Computed values

pyrite-type iridium oxide by DFT-r2SCAN -> density of states within about 0.4 eV of the Fermi energy 0.611 states/eV per atom
stannite-type Cu₂SiTe₄Zn, arsenic atom occupying a zinc lattice site, 1/4 substitution by DFT-r2SCAN -> unit cell dimension a 6.071 Å, c 11.74 Å, average distance from the impurity site to the 4 nearest atoms 2.813 Å, volume change per atom 1.713 %
Rh₈Sb₂Zr in Immm, neutral hydrogen interstitial defect, periodic cell with 33 atoms by r²SCAN+SOC -> density of states within about 0.4 eV of the Fermi energy 0.722 states/eV per atom
Mo₂Se₆Ti in P3m1, neutral molybdenum vacancy defect (site 1 of 2), periodic cell with 36 atoms by DFT-r2SCAN -> density of states within about 0.4 eV of the Fermi energy 0.394 states/eV per atom
CaMgO₆Ru₂ in P312 by N12 (remark: not the ground state) -> compression modulus 125 GPa
OSbYZn in P4/nmm, (1 0 0) surface plane, thickness t = 8.1 Å by DFT-PBEsol -> electron affinity 2.69 eV
Ca₂SrZn₂ in P4/mbm, cadmium atom occupying a zinc lattice site, 1/12 substitution by PET-OMAD-S (machine-learned potential) -> ΔE_sub -0.25 eV
UPdGa in P-62m by DFT-PBEsol -> unit cell dimension a 6.763 Å, c 4.193 Å
Hf₃In₈Zr₃ in Amm2 by PET-MAD-S 1.6 (machine-learned potential) -> E_f -0.19 eV atom⁻¹
Ag₈Ga in I4/mmm, (1 1 0) surface plane, thickness t = 12.1 Å by DFT (LDA) -> vacuum work function 4.59 eV
sodium hexachloropalladate(IV) in R-3, two-dimensional crystal, 2-layer slab by HSE06+D3 -> cleavage energy 0.19 J m-2
Cu₂Ni in P-3m1 by r²SCAN+rVV10 -> density of states within about 0.2 eV of the Fermi energy 0.560 states/eV per atom, average band velocity magnitude at EF 5.041 10⁵ m/s